compound; space group; case; functional; isotropic hyperfine parameter a for ¹¹B [MHz]; b(¹¹B) (A∥ = a + 2b) [MHz]; e²qQ/h for ¹¹B [MHz]; Voronoi spin population of the atom [electrons]
h-BN; P63/mmc; C on N's site next to O on N's site, at the measured lattice, charge +1, spin 1/2, about Cs symmetry, nucleus: B with 2 N at 1.43 Å and 1 C at 1.52 Å, 1.52 Å from the atom with the most spin; PBEsol on HSE06 geometries; -14.2; -1.45; 3.82; 0.023